Calculated properties

Crystal & Symmetry & System & Functional & Remark & Result \\
\hline
La3Y2Au3 & Immm & (010) surface, 8.0 Å film & optPBE-vdW & - & vacuum work function 3.4 eV \\
Ga$_2$AlP$_3$ & Pm, monoclinic & neutral gallium vacancy (V$_{\mathrm{Ga}}$) (site 4 of 4), periodic cell with 24 atoms & DFT-r2SCAN & doubtful: the moment doesn't fit the electron count, so bands are partly filled on this k-mesh & total magnetization of the cell 1.406 μB; maximum spin magnetic moment on a single atom 0.228 μB \\